[optB88-vdW//rev-vdW-DF2] atomic Co adsorbed on Co/Si-terminated CoSi(100) precovered with 15.4 Si per nm², 1.56 nm² cell (remark: the same calculation in rev-vdW-DF2 missed its lab check on clean surfaces; the surface itself rearranges; the layer is metastable): E_f vs. bulk Co = -0.85 eV
[HISS] near-interface oxygen vacancy in a-La2O3/a-SiO2, 1.5 Å into the amorphous La2O3 from interface 2, site bonded to 4 La, EF at the VBM of amorphous La2O3, vs. O2 molecules (remark: one site in one model; a nearby site is lower; a lower state of another sort isn't counted; not converged with the cell's size; not checked against measurements): formation energy, charge state +1 = 2.32 eV
[DFT-HSE06] Si-on-Ga substitution near the Si3N4/polar Al0.25Ga0.75N interfaces, 3.9 Å into the Al0.25Ga0.75N from interface 2, the N face, (000-1), of Al0.25Ga0.75N against Si3N4, at a site bonded to 4 N, Fermi level at the VBM of Al0.25Ga0.75N, against Si and α-Ga (remark: one site in one model; a hybrid's energy for a metal is a doubtful reference; not checked against measurements): formation energy, charge state +1 = -3.40 eV
[DFT-r2SCAN] Ga on Si's site near the interface of amorphous SiO2 on amorphous InGaZnO4 (model 2), 1.6 Å into the amorphous SiO2 from interface 1, at a site bonded to 4 O, Fermi level at the VBM of amorphous InGaZnO4, against α-Ga and Si (remark: one site in one model; not checked against measurements): formation energy, charge state -1 = 5.36 eV